{"compound": "orthorhombic AuZn2Sn2", "space_group": "Ccc2", "system": "+0.75% uniaxial strain parallel to [010]", "method": "PBE+D3(BJ)", "computed E_gap [eV]": 0.00}
{"compound": "SnWTe8", "space_group": "P422", "system": "on the lattice of TiWTe8", "method": "rVV10", "mean density of states in a window of roughly ±0.2 eV centred on EF [states/eV per atom]": 0.734}
{"compound": "tetragonal MoWO6", "space_group": "P4mm", "system": "+3% uniaxial strain parallel to [100]", "method": "DFT-PBEsol", "remark": "doubtful", "minimum distance from O to its nearest neighbors [Å]": 1.704}
{"compound": "Bi2S3", "system": "two-dimensional (2D) nanosheet, biaxial in-plane strain ε = +2%", "method": "SCAN", "conduction band minimum below the vacuum level [eV]": 4.67}